Calculated properties

We ran r2SCAN meta-GGA on oxygen-vacancy–sulfur complex near the interface of an amorphous SiO$_{2}$ film on amorphous InGaZnO$_{4}$ (d$_{int}$ = 1.3 Å (in a-InGaZnO$_{4}$, from interface #1)) (remark: one site in one model; a lower structure may be missing; includes a wider rearrangement of the stack; not checked against measurements) and found that its binding energy (positive if bound) relative to a free S atom (charge +2 before and after) is 2.34 eV, its binding energy (positive if bound) relative to a free S atom (Fermi level at the VBM of amorphous InGaZnO4) is 3.80 eV and its binding energy (positive if bound) relative to a free S atom (Fermi level at mid-gap of amorphous InGaZnO4) is 2.34 eV.